Simulation summary

compound; case; theory; remark; electronic contribution to the reaction energy [eV]; Gibbs reaction energy at 200 °C, all gases at 1 bar each [eV]; Gibbs reaction energy at 300 °C, all gases at 1 bar each [eV]; Gibbs reaction energy at 400 °C, all gases at 1 bar each [eV]
reaction Co(iPr-dad)2(g) + 3/2 SiH3Cl(g) → CoSi(s) + 2 CH3CH(CH3)NCCHNC(CH3)CH3(g) + 1/2 SiHCl3(g) + 4 H2(g); iPr-dad: 1,4-diisopropyl-1,4-diazabutadiene; RPBE//rev-vdW-DF2; this method missed its lab check, putting depositions too far uphill; 1.28; -2.14; -2.73; -3.33